Simulation summary

Task: estimate the DFT (r2SCAN) result for an O atom (bonded to 2 Ga and 1 Zn; 3.97 Å from the defect) at an O vacancy (charge +2; the missing O was bonded to 2 In and 1 Ga; nearest metals In at 2.2 Å, Ga at 2.3 Å, In at 2.4 Å, In at 3.3 Å and Ga at 3.6 Å) in low-density a-InGaZnO₄ (ρ = 5.53 g/cm³) (remark: not checked against measurements; a learned potential made the glass; without the cell's charged background, about 0.2 eV higher per unit of positive charge; with the core hole its sign may differ).
Answer: initial-state O 1s binding-energy shift (relative to its element's mean in the defect-free film) 0.59 eV and initial-state O 1s binding-energy shift (relative to the same atom without the defect) -0.01 eV

Q: What does optB88-vdW//r2SCAN+rVV10 give for the reaction Mo(C6H6)2 → Mo(C6H6)* + C6H6 on methylated amorphous SiO2 (a model of SiOCH), with 2.8 Si-CH3 and 1.4 OH per nm² (1.45 nm² cell) (remark: not checked against measurements; a structure isn't fully relaxed; one patch of a glass that a learned potential made; the slab may have a lower form)?
A: The reaction energy (from the separated reactants to the separated products) is 1.97 eV.

Task: estimate the r2SCAN+rVV10//rev-vdW-DF2 result for the reaction Ni(CH3CH(CH3)NC(CH2)NCH(CH3)CH3)(iPr-amd)* → Ni(iPr-amd)* + CH3CH(CH3)NC(CH2)NCH(CH3)CH3* on Ni/Si-terminated NiSi(111) (iPr-amd: N,N'-diisopropylacetamidinate) (remark: this method puts whole depositions too far uphill).
Answer: reaction energy (each species adsorbed separately) -1.38 eV

Q: What does DFT (r2SCAN) give for a Cd substitutional on Ga in wurtzite gallium(III) nitride in P6₃mc?
A: The distance from the Cd atom to its nearest neighbour, N (charge 0) is 2.16 Å, the displacement of the Cd atom from the lattice site (charge 0) is 0.04 Å, the distance from the Cd atom to its nearest neighbour, N (charge -1) is 2.18 Å and the displacement of the Cd atom from the lattice site (charge -1) is 0.04 Å.

Task: estimate the ωB97M-V//ωB97X-D3(BJ) result for dissociative electron attachment to gas-phase In(CF₃)₃ producing In(CF₃)₂⁻ and CF₃ (remark: not checked against measurements).
Answer: thermochemical threshold energy at 0 K -0.42 eV

Task: estimate the HSE06-D3//r2SCAN+rVV10 result for atomic Cl adsorbed on Si(100)-(2×1), with one OH and one H on each dimer, and every OH on the same side of the row (coverage 0.85 per nm²) (remark: not checked against measurements; a bond of the surface opens).
Answer: adsorption energy (negative if bound) -2.16 eV and adsorption energy (against half a free Cl2 molecule) -0.84 eV

Q: What does rev-vdW-DF2 give for the reaction AlH(Cp)* → Al(Cp)* + H* on Al-terminated Al3Ta(110) (remark: this method puts whole depositions too far uphill)?
A: The reaction energy (each species adsorbed separately) is 0.58 eV.

Task: estimate the PBE0-D3(BJ) on r2SCAN+rVV10 geometries result for the reaction Si-O + NH3 → Si-NH2 + H-O of one molecule with one Si-O bond in amorphous Si2N2O (at one 1.63 Å bond picked for a low transition state, with the attacked Si bonded to 3 O and 1 N, and the leaving O to 2 Si at an angle of 122° to the bond) (remark: a learned potential made the glass; the attacked bond doesn't fully break).
Answer: calculated gap of the cell at Γ (at the transition state) 5.94 eV and calculated gap of the cell at Γ (in the product) 5.87 eV

Q: What does HISS give for hydrogen interstitial close to the amorphous HfO₂/amorphous InGa₃Zn₂O₈ interface (0.6 Å inside a-InGa₃Zn₂O₈ from interface 2, coordinated by 1 O (q = +1) or by 1 Ga and 1 Hf (q = -1)) (remark: one site in one model; one charge is only metastable; the glass itself may hold the carrier; the same calculation in HSE06 missed its lab check)?
A: The transition level above valence band of amorphous InGa3Zn2O8 (+1/-1) is 3.96 eV.

Q: What does r2SCAN+rVV10 give for zinc- and titanium-codoped wurtzite Al₀.₆₇Sc₀.₃₃N, with 4.17% and 4.17% of cation sites occupied, respectively (fully relaxed, one Al₂₈Sc₁₆Ti₂Zn₂N₄₈ SQS, uniform switching through the layered hexagonal (P6_3/mmc) structure) (remark: not checked against measurements)?
A: The energy of the reversed state relative to the start, with the dopants left in place is 7.4 meV per formula unit and the spontaneous polarization (half the charge switched along c) is 108.1 μC/cm².

Q: What does DD-PBE0 + transition-state theory with r2SCAN prefactors give for oxygen vacancy in amorphous In–Zn–O (In:Zn = 1:2) (156-atom supercell, sample 7) (remark: a learned potential made the glass; not checked against measurements; the highest saddle's energy is only estimated)?
A: The log10 of the defect's diffusivity in cm²/s (charge +2, at 100 °C) is -17.0, the log10 of the defect's diffusivity in cm²/s (charge +2, at 200 °C) is -13.7, the log10 of the defect's diffusivity in cm²/s (charge +2, at 300 °C) is -11.6 and the log10 of the defect's diffusivity in cm²/s (charge +2, at 400 °C) is -10.1.

Q: What does B3LYP-D4/C-PCM with no outer waters give for aqueous [Ag(NH2OH)(H2O)3]⁺ (roughly seesaw, singlet, ligand bound by 1 amine N, protonated at O on N; ligand, in any protonation state: hydroxylamine)?
A: The bond length from Ag to the ligand's amine N is 2.227 Å, the shortest bond length from Ag to water is 2.311 Å and the longest bond length from Ag to water is 2.803 Å.

Task: estimate the r2SCAN+rVV10 result for a C substitutional on S in wurtzite cadmium sulphide in P6₃mc (remark: this charge state isn't settled).
Answer: distance from the C atom to its nearest neighbour, S (charge +2) 1.67 Å and displacement of the C atom from the lattice site (charge +2) 2.43 Å

Q: What does r2SCAN+rVV10//rev-vdW-DF2 give for cyclic C(CH₂CH₃)CH₂CH₂CH₂CH₂ adsorbed on the Ru(10-15) surface (remark: the same calculation in rev-vdW-DF2 missed its lab check)?
A: The formation energy (against CH4(g) and H2(g)) is 4.21 eV.

Q: What does HSE06 on r2SCAN geometries give for an O atom (bonded to 3 In and 1 Zn at 2.06 to 2.27 Å) in amorphous InGaZnO_x (In/Ga/Zn molar ratio 3/2/1) (quenched, defect-free, sample ID 2) (remark: such values missed their lab check; a learned potential made the glass)?
A: The quadrupole coupling C_Q of ¹⁷O is 2.75 MHz.

Task: estimate the CCSD(T)//ωB97X-D3(BJ) result for the gas-phase dissociation C2F4 → CF2 + CF2 (parent molecule: tetrafluoroethylene) (remark: not checked against measurements).
Answer: bond dissociation energy at 0 K 2.82 eV